DFT results

At the r2SCAN molecular dynamics level, the recoil ejection of O from the surface of amorphous InGaZnO4 with no surface termination (7.416 eV O recoil perpendicular to and away from the surface, site 0.38 Å below the outermost atom, 2 O–Ga surface bonds, cell area 1.16 nm², 0 K, one run) (remark: a learned potential made the glass) shows a max. O restoring force of 5.50 eV/Å, an outward normal displacement of O at peak force of 0.71 Å, an off-normal flight angle at the point of O escape of 27 degrees, a lateral kinetic energy of the O atom as it clears the surface of 0.19 eV, a total kinetic energy of the slab atoms at the moment the O comes clear of 0.21 eV and a max atomic displacement (slab atoms, at the time of O escape) of 0.32 Å.
According to r2SCAN molecular dynamics, the recoil ejection of O from the surface of fluorinated (-111) surface of monoclinic HfO2 with 18.3 fluorine atoms per square nanometer (one trajectory, O atom with 3 O-Hf bonds to the surface, 1.84 Å down from the highest atom, given 14.48 eV at 50° from the outward surface normal, random unshadowed azimuth, cell area 1.31 nm², T = 0 K) has a max. O restoring force of 4.73 eV/Å, an outward normal displacement of O at peak force of 1.09 Å, an off-normal flight angle at the point of O escape of 23 degrees, a lateral kinetic energy of the O atom as it clears the surface of 0.17 eV, a total kinetic energy of the slab atoms at the moment the O comes clear of 1.70 eV and a max atomic displacement (slab atoms, at the time of O escape) of 0.66 Å.